Calculated properties

Q: What does r2SCAN+rVV10 give for GdNbO₄(221̄) covered by Au(111), lattice match 3 (remark: this method failed a lab check: work of separation)?
A: The W_sep is 0.718 J/m^2.

Q: What does r2SCAN+rVV10 give for t-ZrO₂(100) covered by HfSe₃(001)?
A: The W_sep is 0.575 J/m^2, the d_min (film–substrate) is 3.03 Å and the potential step due to the interface dipole is -0.700 eV.

Q: What does r2SCAN+rVV10 give for NiMnSb(111) covered by YGe₃(001)?
A: The W_sep is 2.86 J/m^2, the d_min (film–substrate) is 2.35 Å and the work function difference (YGe₃ minus NiMnSb) is 0.362 eV.

Task: estimate the r2SCAN+rVV10 result for TiSi(210) covered by Tc(101̄1), lattice match 2.
Answer: W_sep 4.62 J/m^2, d_min (film–substrate) 2.36 Å and work function difference (Tc minus TiSi) 0.338 eV

Task: estimate the r2SCAN+rVV10 result for Ca₂Ta₂O₇(110) covered by CaTiO₃(100).
Answer: W_sep 0.855 J/m^2, d_min (film–substrate) 2.16 Å and potential step due to the interface dipole 0.115 eV

Task: estimate the r2SCAN+rVV10 result for GeS(100) covered by hexagonal C(0001) (remark: this method failed a lab check: work of separation).
Answer: W_sep 0.360 J/m^2

Q: What does r2SCAN+rVV10 give for P21/c Ba2TiO4(10-1) on Fd-3m Si(110)?
A: The W_sep is 1.68 J/m^2, the d_min (film–substrate) is 1.70 Å and the potential step due to the interface dipole is -2.99 eV.

Task: estimate the r2SCAN+rVV10 result for TiC(100) covered by PtCoO₂(112̄0).
Answer: W_sep 1.91 J/m^2, d_min (film–substrate) 1.97 Å and work function difference (PtCoO₂ minus TiC) 0.191 eV